Simulation summary

compound; symmetry; case; functional; remark; isotropic ¹⁷⁷Hf hyperfine coupling a [MHz]; axial ¹⁷⁷Hf hyperfine coupling b (A∥ = a + 2b) [MHz]
monoclinic hafnium oxide; P21/c; complex of F at the O position and H at an interstitial site, charge -1, spin 1/2, on the O site with 3 Hf at a mean 2.08 Å, about C1 symmetry, nucleus: Hf with 6 O at 2.10 to 2.20 Å and 1 F at 2.19 Å, with the most spin; DD-PBE0 on HSE06 geometries; "hardly checked against measurements for such a metal; this charge is never the stable one; the orbital term is left out, and may be large; the isotropic part lacks core polarization"; -6.81; 6.94